DFT results

crystal; symmetry; system; theory; mean width of the phonons, as a share of their frequency, at 300 K by the Boltzmann equation in a learned potential [%]; share of the lattice thermal conductivity that is tunnelling between modes at 300 K by the Boltzmann equation in a learned potential [%]; share of the heat-carrying phonons' scattering that is by four-phonon collisions at 300 K by the Boltzmann equation in a learned potential [%]; free path beyond which half of the heat is carried at 300 K by the Boltzmann equation in a learned potential [nm]
Cu1 O2 Pd1; No. 53; temperature: 300; Boltzmann equation in PET-OMat, on a structure that the potential relaxed and DFT didn't; 0.87; 0.43; 9.9; 114.4